Simulation summary

crystal & case & theory & remark & share of surface-reflected electrons that conserve k∥ & R$_{inter}$ (fraction of electrons reflected into another band) \\
\hline
bare CsCl-type NiAl(110) with an atomically flat surface & surface unit cell of area 93 Å² & r2SCAN & not checked against measurements & 1 & 0.05 \\
hcp Ru(10-10) roughened by 0.5 monolayer of its own atoms on random lattice sites & mean of 2 samples, cut with its top layer 0.78 Å above the next, 92 Å² surface cell & r2SCAN & not checked against measurements & 0.33 & 0.59 \\
single Al adsorbate per surface cell on the Si-terminated (111) surface of fluorite CoSi$_2$ & slab cut with (Co) as the second layer, 0.77 Å beneath the top one, surface area per cell 147 Å² & r2SCAN & not checked against measurements & 0.85 & 0.50 \\
(100) surface of body-centered cubic molybdenum with 8.2 carbon atoms per square nanometer randomly deposited and then annealed & 2 structures sampled and averaged, surface repeat unit of 159 Å² & r2SCAN & not checked against measurements; the bare face reconstructs in this cell & 0.42 & 0.40 \\
fcc Cu(110) with 8.3 F atoms per nm², deposited at random and annealed & mean of 2 samples, 108 Å² surface cell & r2SCAN & not checked against measurements & 0.57 & 0.00 \\
I4/mmm Pt2Si(112) with one adsorbed H atom per cell & surface unit cell of area 137 Å² & r2SCAN & not checked against measurements & 0.79 & 0.34 \\